Ag3Sb (Pmmn), neutral Ag interstitial (Ag_i), cell size N_atoms = 32
functional: revPBE+D3(BJ)
N(E) within ~0.4 eV of EF: 0.246 states/eV per atom

V3BiSb (R-3m)
functional: r2SCAN
calculated density: 8.791 g/cc
mean nearest-neighbor separation: 2.681 angstrom
lattice parameter a: 5.615 angstrom
cell parameter along the c axis: 20.07 angstrom
average bond length from Sb to its 6 closest atoms: 2.770 angstrom
average bond length from Bi to its 6 closest atoms: 2.817 angstrom

ordered Ga0.5Al0.5Sb (R3m), (11-20) facet, 4.4 Å thick
functional: HSE06@PBE
electron affinity (EA): 3.56 eV

CdZnSe2 (Cm)
functional: PBEsol
minimum interatomic distance: 2.430 angstrom

ordered Ta0.5Nb0.5P (Cm), neutral P-on-Ta antisite (P_Ta) (site 1 of 3), cell size N_atoms = 36
functional: PBEsol
N(E) within ~0.4 eV of EF: 0.332 states/eV per atom

delta-Ni3Sb, (100) facet, 8.6 Å thick
functional: PBE
N(E) within ~0.2 eV of EF: 0.993 states/eV per atom

HfZrGe2O8 (I-4), neutral Ge vacancy (site 2 of 2), 24-atom cell, from the pure elements
functional: PET-OMat-S (machine-learned potential)
energy of formation: 10.46 eV

NiIrGe (P4/nmm), (001) facet, 12.2 Å thick
functional: PBE
N(E) within ~0.2 eV of EF: 0.872 states/eV per atom

Fe2PBr (P4mm), ultrathin sheet, 1 monolayer
functional: LDA
remark: doubtful
vacuum work function: 4.36 eV

Al2InGa3Sb6 (Cm), (010) surface, 13.1 Å film
functional: HSE03
electron affinity (EA): 3.88 eV

sulvanite-type Cu3VSe4, P replacing Se (P_Se), 1-in-16 replacement
functional: PBEsol
substitutional energy: 1.23 eV

ordered W0.5Mo0.5S2 (R3m), neutral missing Mo atom (v_Mo), cell size N_atoms = 24
functional: PBE+D3(BJ)
remark: doubtful: the moment doesn't fit the electron count, so bands are partly filled on this k-mesh
net spin magnetisation per cell: 1.84 Bohr magnetons
largest on-site spin moment: 0.244 Bohr magnetons

GaAlO3 (R3c)
functional: MACE-MPA-0 (machine-learned potential)
C44: 105.6 GPa
Poisson's ratio (Voigt–Reuss–Hill average): 0.275
speed of sound (longitudinal, polycrystalline): 8.520 km s⁻¹
vt (polycrystal): 4.749 km s⁻¹
Debye temperature from elastic constants: 748.2 K

rhombohedral graphite (C) (R-3m), ultrathin sheet, number of layers: 4
functional: rVV10
mean nearest-neighbor separation: 1.426 angstrom
thickness d from the bottommost to the topmost atom: 10.19 angstrom
average interlayer spacing: 3.397 angstrom

ScInO3 (R32), neutral missing Sc atom (v_Sc), vs. pure elements, 40 atoms/cell
functional: PBEsol
energy of formation: 13.76 eV

ZrNbO4 (P-4m2), neutral O vacancy (next to 2 Nb), 24-atom cell, from the pure elements
functional: LDA
remark: doubtful: it includes the strain energy of another functional's geometry
energy of formation: 5.28 eV

YNbO4 (P21)
functional: PBEsol
me*: 1.46 m_0

Cd2HgCl6 (C2/m), ultrathin sheet, number of layers: 2
functional: HSE06@PBE
calculated minimum direct band gap: 4.034 eV

ordered InP0.5Sb0.5 (R3m)
functional: PBEsol
lattice parameter a: 4.379 angstrom
cell parameter along the c axis: 21.58 angstrom
calculated density: 5.316 g/cc
mean nearest-neighbor separation: 2.619 angstrom
minimum interatomic distance: 2.545 angstrom

FeNiI4, Te replacing I (Te_I) (next to 3 Ni) in a sheet, doped with 6.25% tellurium
functional: PBEsol
vacuum work function: 4.86 eV

thortveitite-type In2Si2O7
functional: HSE06@PBE
calculated band gap Eg: 4.70 eV

RhPd2 (P-3m1), neutral missing Pd atom (v_Pd), 27-atom simulation cell, Pd-rich chemical potentials
functional: r2SCAN
energy of formation: 1.26 eV

ordered GaP0.4As0.6 (R3m)
functional: PBEsol+D3
remark: doubtful: it includes the strain energy of another functional's geometry
ΔEf: -0.35 eV atom⁻¹

LuBiAl2O6 (R3)
functional: PBE
hole effective mass mh* harmonically averaged over directions: 1.610 m_0
Voigt–Reuss–Hill shear modulus: 90.68 GPa
Young's modulus (Voigt–Reuss–Hill average): 224.8 GPa
maximum zone-centre vibrational frequency of the computational cell: 702.5 cm^-1
formation energy referenced to the R3c phases of BiAlO3 and LuAlO3: 18.34 meV atom⁻¹
Poisson's ratio (Voigt–Reuss–Hill average): 0.239

SnSi2Ge3 (P3m1), (11-20) surface, 6.1 Å film, hydrogen-capped
functional: r2SCAN
surface formation energy with respect to the bulk and H2 molecules: 0.208 J m-2

1T-PtSSe, ultrathin sheet, number of layers: 4
functional: LDA
remark: doubtful
N(E) within ~0.2 eV of EF: 0.174 states/eV per atom

Ti2MnCo (P4/mmm)
functional: SevenNet-l3i5 (machine-learned potential)
lowest Γ-point phonon frequency excluding acoustic modes (imaginary reported as negative): 140.8 cm^-1

hexagonal CdTe, (10-10) facet, 8.1 Å thick
functional: HSE06@PBE
ionisation energy: 5.77 eV
experiment: CdTe (phase not stated): ionisation energy 5.78 eV (photothreshold)

C54 TiGe2, (100) facet, 3.7 Å thick
functional: PBEsol
N(E) within ~0.2 eV of EF: 0.723 states/eV per atom

CoSe (P63/mmc), (11-20) facet, 5.3 Å thick
functional: SevenNet-l3i5 (machine-learned potential)
surface energy σ: 0.46 J m-2

InGaS3 (R32)
functional: PBE+D4
remark: doubtful: it includes the strain energy of another functional's geometry
ΔEf: -0.68 eV atom⁻¹

fcc Co, (111) facet, 4.0 Å thick
functional: PBEsol
vacuum work function: 5.16 eV
experiment: Co (fcc, Fm-3m): work function 5 eV